* amorphous InGaZnO4 (cooled at 270 K/ps), Zn atom (bonded to 4 O; 2.81 Å from the defect) at an O vacancy (charge +2; the missing O was bonded to 2 In and 1 Ga; nearest metals In at 2.6 Å, In at 2.6 Å, Zn at 2.8 Å, In at 2.9 Å and Ga at 3.1 Å): LAK on r2SCAN geometries (remark: such values missed their lab check; a learned potential made the glass) quadrupole coupling C_Q of ⁶⁷Zn 23.4 MHz
* amorphous mixed oxide of indium, gallium and zinc in the atomic proportions 1:1:4, Zn atom (bonded to 4 O at 1.86 to 2.10 Å), defect-free, melt-quenched sample 1: LAK on r2SCAN geometries (remark: such values missed their lab check; a learned potential made the glass; the sign means little, as η is near 1) quadrupole coupling C_Q of ⁶⁷Zn 21.2 MHz
* amorphous mixed oxide of indium, gallium and zinc in the atomic proportions 1:2:1, Zn atom (bonded to 4 O; 2.72 Å from the defect) at an O vacancy holding two H (charge 0; as two H on metals; the missing O was bonded to 3 In; nearest metals In at 2.1 Å, In at 2.1 Å, In at 2.1 Å, Ga at 3.2 Å and Zn at 3.7 Å): LAK on r2SCAN geometries (remark: such values missed their lab check; a learned potential made the glass) quadrupole coupling C_Q of ⁶⁷Zn -24.5 MHz
* amorphous gallium zinc oxide with an atomic Ga:Zn ratio of 1:2, Zn atom (bonded to 4 O; 2.77 Å from the defect) at interstitial H (charge -1; as H on metal; nearest metals Zn at 1.7 Å, Zn at 1.7 Å, Zn at 2.8 Å, Ga at 2.8 Å and Zn at 3.1 Å): HSE06 on r2SCAN geometries (remark: such values missed their lab check; a learned potential made the glass; usually not the lowest form at this charge) quadrupole coupling C_Q of ⁶⁷Zn 26.7 MHz
* amorphous gallium zinc oxide with an atomic Ga:Zn ratio of 5:1, Zn atom (bonded to 4 O at 1.90 to 2.10 Å), defect-free, melt-quenched sample 1: r2SCAN (remark: such values missed their lab check; a learned potential made the glass) quadrupole coupling C_Q of ⁶⁷Zn 27.2 MHz, field-gradient asymmetry η 0.41
* amorphous indium zinc oxide with an atomic In:Zn ratio of 1:5, Zn atom (bonded to 4 O; 3.36 Å from the defect) at an O vacancy (charge +2; the missing O was bonded to 4 Zn; nearest metals Zn at 2.0 Å, Zn at 2.4 Å, Zn at 2.4 Å, Zn at 2.5 Å and Zn at 3.2 Å): LAK on r2SCAN geometries (remark: such values missed their lab check; a learned potential made the glass; includes a lasting rearrangement of the glass) quadrupole coupling C_Q of ⁶⁷Zn 26.0 MHz
* amorphous mixed oxide of indium, gallium and zinc in the atomic proportions 2:1:2, Zn atom (bonded to 4 O; 3.78 Å from the defect) at an O vacancy holding two H (charge +2; as one H on metal and a hydroxyl; the missing O was bonded to 1 In, 1 Ga and 2 Zn; nearest metals Zn at 1.8 Å, Zn at 2.0 Å, Ga at 2.2 Å, In at 2.9 Å and Zn at 3.3 Å): r2SCAN (remark: such values missed their lab check; a learned potential made the glass) quadrupole coupling C_Q of ⁶⁷Zn 16.6 MHz, field-gradient asymmetry η 0.59
* amorphous In-Ga-Zn oxide (In:Ga:Zn = 1:3:6), Zn atom (bonded to 4 O at 1.87 to 2.11 Å), defect-free, quenched sample 4: r2SCAN with semicore states (remark: such values missed their lab check; a learned potential made the glass) quadrupole coupling C_Q of ⁶⁷Zn -31.1 MHz
* amorphous In-Zn oxide (In:Zn = 1:2), Zn atom (bonded to 5 O at 1.99 to 2.21 Å), defect-free, quenched sample 2: LAK on r2SCAN geometries (remark: such values missed their lab check; a learned potential made the glass) quadrupole coupling C_Q of ⁶⁷Zn 12.1 MHz
* amorphous mixed oxide of indium, gallium and zinc in the atomic proportions 1:1:2, Zn atom (bonded to 4 O; 3.64 Å from the defect) at interstitial H (charge +1; as a hydroxyl; nearest metals Zn at 2.3 Å, In at 2.6 Å, In at 2.8 Å, Ga at 2.8 Å and Zn at 3.3 Å): HSE06 on r2SCAN geometries (remark: such values missed their lab check; a learned potential made the glass; the sign means little, as η is near 1) quadrupole coupling C_Q of ⁶⁷Zn -23.7 MHz
* amorphous mixed oxide of indium, gallium and zinc in the atomic proportions 5:1:6, Zn atom (bonded to 4 O; 2.97 Å from the defect) at an O vacancy holding one H (charge +1; as H on metal; the missing O was bonded to 1 In, 1 Ga and 2 Zn; nearest metals Ga at 1.8 Å, Zn at 2.0 Å, In at 2.1 Å, Zn at 2.7 Å and Zn at 3.0 Å): LAK on r2SCAN geometries (remark: such values missed their lab check; a learned potential made the glass) quadrupole coupling C_Q of ⁶⁷Zn 22.5 MHz
* amorphous mixed oxide of indium, gallium and zinc in the atomic proportions 2:1:1, Zn atom (bonded to 4 O at 1.96 to 2.06 Å), defect-free, melt-quenched sample 7: r2SCAN (remark: such values missed their lab check; a learned potential made the glass) quadrupole coupling C_Q of ⁶⁷Zn -19.0 MHz, field-gradient asymmetry η 0.88
* amorphous indium zinc oxide with an atomic In:Zn ratio of 1:3, Zn atom (bonded to 4 O; 3.12 Å from the defect) at an O vacancy (charge 0; the missing O was bonded to 1 In and 3 Zn; nearest metals Zn at 1.8 Å, Zn at 1.8 Å, Zn at 1.8 Å, In at 2.2 Å and Zn at 3.1 Å): LAK on r2SCAN geometries (remark: such values missed their lab check; a learned potential made the glass; includes a lasting rearrangement of the glass) quadrupole coupling C_Q of ⁶⁷Zn 11.2 MHz
* amorphous In-Ga-Zn oxide (In:Ga:Zn = 1:3:2), Zn atom (bonded to 4 O; 3.23 Å from the defect) at an O vacancy holding one H (charge -1; as H on metal; the missing O was bonded to 2 In and 1 Ga; nearest metals Ga at 1.8 Å, In at 1.8 Å, In at 2.0 Å, Ga at 3.2 Å and Ga at 3.2 Å): HSE06 on r2SCAN geometries (remark: such values missed their lab check; a learned potential made the glass; it may ionize in a larger cell; metals trap two of the electrons, and in HSE06 such forms are almost never as stable as charge +1) quadrupole coupling C_Q of ⁶⁷Zn 24.0 MHz
* amorphous indium zinc oxide with an atomic In:Zn ratio of 1:1, Zn atom (bonded to 4 O at 1.94 to 2.00 Å), defect-free, melt-quenched sample 2: r2SCAN (remark: such values missed their lab check; a learned potential made the glass; the sign means little, as η is near 1) quadrupole coupling C_Q of ⁶⁷Zn -16.1 MHz, field-gradient asymmetry η 0.90
* amorphous mixed oxide of indium, gallium and zinc in the atomic proportions 4:2:3, Zn atom (bonded to 5 O; 2.72 Å from the defect) at interstitial H (charge +1; as a hydroxyl; nearest metals Zn at 2.3 Å, Zn at 2.6 Å, Zn at 2.7 Å, In at 2.8 Å and In at 2.8 Å): HSE06 on r2SCAN geometries (remark: such values missed their lab check; a learned potential made the glass) quadrupole coupling C_Q of ⁶⁷Zn 7.0 MHz